Calculated properties

- Al(N(CH3)2)Cp adsorbed on Al/Ni-terminated NiAl(110): rev-vdW-DF2 (remark: this method missed its lab check) formation energy (against Al(s), CH4(g), NH3(g) and H2(g)) 5.45 eV
- gaseous tris(methylcyclopentadienyl)yttrium (Y(MeCp)3), C atom (bonded to H, 2 C and Y; C-C 1.41 Å, C-Y 2.72 Å; one of 6 alike), one molecule in free space: RPBE ΔSCF on r2SCAN+rVV10 geometries (remark: its lab check passed, but lacked some of these elements) core-level C 1s binding energy (from the vacuum level, calibrated to one measured line) 289.22 eV, core-level C 1s binding-energy shift (relative to C bonded to 4 H in gaseous CH4) -1.62 eV